Relaxed structures from a DFT study of Mn substituting for Co at the Σ3 (112)[1-10] symmetric tilt grain boundary in fluorite CoSi2

They can include metastable forms and reference structures, such as a clean host or a free molecule. Learned potentials proposed many of the starting structures, and made any amorphous part.

A slab (66 Co and 132 Si atoms), relaxed in r2SCAN with the first 27 atoms held:
198
Lattice="11.276 0 0 0 9.2068 0 0 0 36.63" pbc="T T F"
Si 0.942 2.056 15.955
Si 4.701 2.056 15.955
Si 8.459 2.056 15.955
Co 0.942 4.343 16.138
Co 4.701 4.343 16.138
Co 8.459 4.343 16.138
Si 0.942 6.712 16.061
Si 4.701 6.712 16.061
Si 8.459 6.712 16.061
Si 2.821 5.323 17.182
Si 6.58 5.323 17.182
Si 10.339 5.323 17.182
Co 2.821 7.716 17.198
Co 6.58 7.716 17.198
Co 10.339 7.716 17.198
Si 2.821 0.9 17.333
Si 6.58 0.9 17.333
Si 10.339 0.9 17.333
Si 0.942 2.677 18.299
Si 4.701 2.677 18.299
Si 8.459 2.677 18.299
Co 0.942 4.953 18.475
Co 4.701 4.953 18.475
Co 8.459 4.953 18.475
Si 0.942 7.269 18.515
Si 4.701 7.269 18.515
Si 8.459 7.269 18.515
Co 2.8 4.165 6.482
Co 6.588 4.163 6.481
Co 10.376 4.166 6.482
Si 2.853 6.403 6.513
Si 10.32 6.404 6.512
Si 6.586 6.411 6.552
Si 0.944 0.375 7.326
Co 0.948 7.302 7.339
Si 0.949 5.026 7.402
Si 4.706 4.964 7.408
Si 8.469 4.965 7.407
Co 4.704 7.283 7.428
Co 8.468 7.283 7.427
Si 4.708 0.352 7.539
Si 8.458 0.352 7.539
Co 0.946 2.685 7.566
Co 2.807 1.217 8.443
Co 10.361 1.215 8.444
Co 6.583 1.208 8.475
Si 2.813 8.115 8.459
Si 6.586 8.102 8.487
Si 10.36 8.114 8.459
Si 2.889 3.478 8.572
Si 6.582 3.46 8.576
Si 10.275 3.475 8.57
Si 0.945 6.539 9.531
Si 4.701 1.934 9.594
Si 8.467 1.934 9.593
Co 0.944 4.224 9.587
Co 4.709 4.254 9.63
Co 8.457 4.254 9.63
Si 4.699 6.545 9.576
Si 8.466 6.545 9.575
Si 0.946 1.916 9.696
Si 2.832 0.427 10.629
Si 6.582 0.433 10.646
Si 10.333 0.426 10.629
Co 2.808 7.326 10.624
Co 6.583 7.327 10.646
Co 10.359 7.326 10.624
Si 2.807 5.024 10.673
Si 6.584 5.028 10.684
Si 10.359 5.023 10.674
Si 0.946 8.089 11.726
Si 4.696 8.094 11.712
Si 8.471 8.094 11.712
Co 0.945 1.168 11.785
Co 4.698 1.18 11.766
Co 8.467 1.18 11.766
Si 0.942 3.491 11.774
Si 4.703 3.477 11.785
Si 8.458 3.477 11.784
Si 6.58 6.547 12.815
Si 2.82 6.552 12.804
Si 10.34 6.552 12.803
Si 2.824 1.943 12.867
Si 6.582 1.941 12.858
Si 10.341 1.943 12.868
Co 2.82 4.244 12.855
Co 6.581 4.242 12.863
Co 10.342 4.244 12.855
Si 0.942 0.426 13.927
Si 4.7 0.431 13.914
Si 8.46 0.431 13.914
Si 0.943 5.033 13.925
Si 4.699 5.032 13.924
Si 8.463 5.033 13.924
Co 0.942 7.322 13.889
Co 4.7 7.325 13.884
Co 8.461 7.326 13.884
Si 2.823 8.104 14.908
Si 6.581 8.105 14.908
Si 10.339 8.104 14.908
Si 2.821 3.574 15.023
Si 6.58 3.573 15.025
Si 10.338 3.574 15.023
Co 2.822 1.178 15.101
Co 6.58 1.178 15.097
Co 10.338 1.177 15.101
Co 2.822 1.868 19.337
Co 6.58 1.866 19.337
Co 10.338 1.869 19.337
Si 2.82 8.74 19.43
Si 6.58 8.738 19.43
Si 10.339 8.74 19.431
Si 2.821 4.192 19.542
Si 6.58 4.186 19.538
Si 10.339 4.192 19.542
Si 0.942 1.148 20.529
Si 4.699 1.143 20.53
Si 8.46 1.143 20.53
Si 0.942 5.733 20.596
Si 4.698 5.73 20.593
Si 8.461 5.731 20.593
Co 0.941 8.07 20.587
Co 4.697 8.067 20.585
Co 8.461 8.067 20.586
Si 2.82 2.644 21.592
Si 6.581 2.635 21.595
Si 10.341 2.644 21.593
Co 2.818 4.961 21.677
Co 6.579 4.952 21.668
Co 10.34 4.962 21.677
Si 2.818 7.268 21.687
Si 6.579 7.257 21.667
Si 10.34 7.269 21.687
Co 0.942 1.899 22.689
Co 4.694 1.889 22.693
Co 8.466 1.89 22.692
Si 4.698 4.181 22.736
Si 8.458 4.181 22.735
Si 0.94 4.199 22.758
Si 0.942 8.804 22.762
Si 4.691 8.797 22.757
Si 8.469 8.798 22.758
Si 2.816 1.135 23.804
Si 6.579 1.127 23.792
Si 10.341 1.135 23.804
Si 2.818 5.725 23.842
Si 6.581 5.719 23.833
Si 10.346 5.726 23.843
Co 6.579 8.03 23.82
Co 2.81 8.032 23.863
Co 10.348 8.033 23.864
Si 4.697 2.638 24.886
Si 8.465 2.638 24.885
Si 0.944 2.671 24.86
Co 4.698 4.935 24.897
Co 8.465 4.935 24.896
Co 0.944 4.972 24.94
Si 4.706 7.237 24.893
Si 8.452 7.237 24.893
Si 0.941 7.275 24.968
Co 2.811 1.875 25.997
Co 6.582 1.869 25.979
Co 10.351 1.875 25.995
Si 2.833 4.183 26.006
Si 6.581 4.178 25.985
Si 10.329 4.184 26.004
Si 2.82 8.767 26.021
Si 6.58 8.772 25.986
Si 10.341 8.767 26.022
Si 0.942 1.138 26.977
Si 4.708 1.105 27.048
Si 8.454 1.105 27.048
Si 4.694 5.686 27.048
Si 8.47 5.686 27.048
Si 0.943 5.724 27.09
Co 4.713 7.986 27.068
Co 8.444 7.986 27.068
Co 0.942 8.043 27.252
Si 6.584 2.636 28.137
Si 2.789 2.598 28.175
Si 10.377 2.602 28.171
Co 2.827 4.912 28.209
Co 10.337 4.913 28.206
Co 6.583 4.962 28.156
Si 2.858 7.176 28.151
Si 6.577 7.205 28.194
Si 10.3 7.177 28.152
Si 0.954 0.032 29.145
Si 4.745 4.124 29.103
Si 8.42 4.124 29.104
Si 0.943 4.224 29.114
Co 4.667 1.85 29.23
Co 8.506 1.851 29.231
Si 4.703 8.777 29.159
Si 8.468 8.778 29.157
Si 6.586 1.085 30.117
Si 2.882 0.894 30.185
Si 10.293 0.892 30.171
